Computed values

Within r²SCAN+rVV10, Co substituting for Mo adjacent to V_S in free-standing monolayer 2H-MoS2 (remark: not checked against measurements) is found to have a formation energy when neutral (from hcp Co, bcc Mo and α-S) of 5.25 eV.
Within B2GP-PLYP-D3(BJ)//ωB97X-D3(BJ), the gas-phase dissociative electron attachment e⁻ + Mo(CO)2(PMe3) → Mo(CO)2⁻ + PMe3 (remark: not checked against measurements) is found to have a thermochemical onset at 0 K of 1.47 eV.